Calculations on Cd4Zn2S3Se3 [P3m1] with PET-OMat-S (machine-learned potential) (remark: without LO-TO splitting) yield a highest optical phonon frequency at Γ of 299 cm^-1.